{"formula": "Ta5Ni4P4", "sg": "I4/m", "xc": "r2SCAN", "Ta RMS displacement per axis at 0 K [Å]": 0.027, "Ni RMS displacement per axis at 0 K [Å]": 0.040, "P RMS displacement per axis at 0 K [Å]": 0.041}
{"formula": "Ca3Hf2ZrN6", "sg": "C2/m", "xc": "r2SCAN", "Ca RMS displacement per axis at 0 K [Å]": 0.043, "Hf RMS displacement per axis at 0 K [Å]": 0.028, "Zr RMS displacement per axis at 0 K [Å]": 0.033, "N RMS displacement per axis at 0 K [Å]": 0.053}
{"formula": "SrLaGa3O7", "sg": "Cmm2", "xc": "r2SCAN", "Sr RMS displacement per axis at 0 K [Å]": 0.043, "La RMS displacement per axis at 0 K [Å]": 0.035, "Ga RMS displacement per axis at 0 K [Å]": 0.038, "O RMS displacement per axis at 0 K [Å]": 0.060}
{"formula": "RbSc5Te8", "sg": "C2/m", "xc": "r²SCAN+rVV10", "Rb RMS displacement per axis at 0 K [Å]": 0.072, "Sc RMS displacement per axis at 0 K [Å]": 0.050, "Te RMS displacement per axis at 0 K [Å]": 0.040}
{"formula": "SrMn2S4", "sg": "Fdd2", "xc": "r2SCAN", "Sr RMS displacement per axis at 0 K [Å]": 0.046, "Mn RMS displacement per axis at 0 K [Å]": 0.047, "S RMS displacement per axis at 0 K [Å]": 0.055}
{"formula": "BaAs2O6", "sg": "P63/mcm", "xc": "r2SCAN", "Ba RMS displacement per axis at 0 K [Å]": 0.036, "As RMS displacement per axis at 0 K [Å]": 0.033, "O RMS displacement per axis at 0 K [Å]": 0.053}
{"formula": "TiCrP", "sg": "P-62m", "xc": "r2SCAN", "Ti RMS displacement per axis at 0 K [Å]": 0.040, "Cr RMS displacement per axis at 0 K [Å]": 0.037, "P RMS displacement per axis at 0 K [Å]": 0.042}
{"formula": "CuS2O7", "sg": "P-1", "xc": "r2SCAN", "Cu RMS displacement per axis at 0 K [Å]": 0.045, "S RMS displacement per axis at 0 K [Å]": 0.045, "O RMS displacement per axis at 0 K [Å]": 0.065}
{"formula": "MnGa2", "sg": "P4/mmm", "xc": "r2SCAN", "Mn RMS displacement per axis at 0 K [Å]": 0.039, "Ga RMS displacement per axis at 0 K [Å]": 0.045}
{"formula": "Ag3TaS4", "sg": "Pmn21", "xc": "r2SCAN", "Ag RMS displacement per axis at 0 K [Å]": 0.060, "Ta RMS displacement per axis at 0 K [Å]": 0.036, "S RMS displacement per axis at 0 K [Å]": 0.058}
{"formula": "ordered ZnGe0.5Si0.5As2", "sg": "I-42m", "xc": "r2SCAN", "Zn RMS displacement per axis at 0 K [Å]": 0.046, "Ge RMS displacement per axis at 0 K [Å]": 0.041, "Si RMS displacement per axis at 0 K [Å]": 0.049, "As RMS displacement per axis at 0 K [Å]": 0.040}
{"formula": "Si3As4", "sg": "P-43m", "xc": "r2SCAN", "Si RMS displacement per axis at 0 K [Å]": 0.049, "As RMS displacement per axis at 0 K [Å]": 0.042}
{"formula": "chromium(III) sulfide", "sg": "P21/m", "xc": "r2SCAN", "Cr RMS displacement per axis at 0 K [Å]": 0.042, "S RMS displacement per axis at 0 K [Å]": 0.048}
{"formula": "K2CO3", "sg": "P21/c", "xc": "r2SCAN", "K RMS displacement per axis at 0 K [Å]": 0.063, "C RMS displacement per axis at 0 K [Å]": 0.057, "O RMS displacement per axis at 0 K [Å]": 0.074}
{"formula": "ordered Ba0.5Ca0.5ScF5", "sg": "I4/mmm", "xc": "r2SCAN", "Ba RMS displacement per axis at 0 K [Å]": 0.040, "Ca RMS displacement per axis at 0 K [Å]": 0.045, "Sc RMS displacement per axis at 0 K [Å]": 0.041, "F RMS displacement per axis at 0 K [Å]": 0.061}
{"formula": "C12H22N2O2S2", "sg": "P-1", "xc": "r²SCAN+rVV10", "C RMS displacement per axis at 0 K [Å]": 0.071, "H RMS displacement per axis at 0 K [Å]": 0.144, "O RMS displacement per axis at 0 K [Å]": 0.081, "N RMS displacement per axis at 0 K [Å]": 0.066, "S RMS displacement per axis at 0 K [Å]": 0.070}
{"formula": "SrHf4(PO4)6", "sg": "R-3", "xc": "r2SCAN", "Sr RMS displacement per axis at 0 K [Å]": 0.056, "Hf RMS displacement per axis at 0 K [Å]": 0.029, "P RMS displacement per axis at 0 K [Å]": 0.039, "O RMS displacement per axis at 0 K [Å]": 0.062}
{"formula": "zirconium(IV) nitride", "sg": "Fd-3m", "xc": "r2SCAN", "Zr RMS displacement per axis at 0 K [Å]": 0.034, "N RMS displacement per axis at 0 K [Å]": 0.053}
{"formula": "La(CN2)F", "sg": "P21/m", "xc": "r2SCAN", "La RMS displacement per axis at 0 K [Å]": 0.034, "C RMS displacement per axis at 0 K [Å]": 0.058, "N RMS displacement per axis at 0 K [Å]": 0.065, "F RMS displacement per axis at 0 K [Å]": 0.062}
{"formula": "LiLa4AuO8", "sg": "Cmmm", "xc": "r2SCAN", "Li RMS displacement per axis at 0 K [Å]": 0.091, "La RMS displacement per axis at 0 K [Å]": 0.032, "Au RMS displacement per axis at 0 K [Å]": 0.029, "O RMS displacement per axis at 0 K [Å]": 0.059}
{"formula": "Heusler Co2MnSi", "xc": "r2SCAN", "Co RMS displacement per axis at 0 K [Å]": 0.036, "Mn RMS displacement per axis at 0 K [Å]": 0.036, "Si RMS displacement per axis at 0 K [Å]": 0.045}
{"formula": "La2CrO6", "sg": "C2/c", "xc": "r2SCAN", "La RMS displacement per axis at 0 K [Å]": 0.034, "Cr RMS displacement per axis at 0 K [Å]": 0.039, "O RMS displacement per axis at 0 K [Å]": 0.064}
{"formula": "Ba2CrTaO6", "sg": "Fm-3m", "xc": "r²SCAN+U", "Ba RMS displacement per axis at 0 K [Å]": 0.033, "Cr RMS displacement per axis at 0 K [Å]": 0.035, "Ta RMS displacement per axis at 0 K [Å]": 0.025, "O RMS displacement per axis at 0 K [Å]": 0.055}
{"formula": "hydrogen", "sg": "Pa-3", "xc": "r²SCAN+rVV10", "remark": "At 298 K the displacement of H is too large for harmonic theory to hold", "H RMS displacement per axis at 0 K [Å]": 0.313}